First-principles data

LMBJ run on CdMgSeTe (Pmn2_1, orthorhombic) finished: electron effective mass = 0.21 m_e
r²SCAN run on Pt10PbGe (Pmmm) finished: calculated band gap = 0.00 eV
MACE-MPA-0 (machine-learned potential) run on HfZr2TiN4 (Pmm2) finished: volume = 11.5 Å³/atom
r²SCAN run on Sr5CaO6 (C2/m), -2% biaxial strain in the (010) plane finished: calculated smallest direct gap = 3.807 eV
r²SCAN run on MAX-phase Ta2GaC finished: volume = 14.2 Å³/atom
optPBE-vdW run on Ca6STeSe4 (C2/m, monoclinic) finished: calculated smallest direct gap = 2.591 eV
PET-OMAD-S+D3(BJ) (machine-learned potential) run on KSrAs (P4/nmm) finished: shear modulus (Hill average) = 7.42 GPa, Young's modulus (Hill average) = 19.85 GPa, elastic constant C11 = 37.22 GPa, elastic constant C12 = 4.51 GPa, elastic constant C13 = 16.66 GPa, elastic constant C33 = 34.17 GPa
GGA-PBEsol run on LaAuTe2 (Pnnm, orthorhombic) finished: formation energy = -0.89 eV/atom